Calculated properties

Co<sub>2</sub>PdSi<sub>6</sub> in No. 139 was studied in SevenNet-0 (machine-learned potential), where its single-crystal elastic constant C44 equals 13.32 GPa.
Within GGA-PBE, B<sub>2</sub>CNi<sub>2</sub>Y in No. 139 (at 5 GPa) is found to have a volume per atom of 11 Å^3/atom.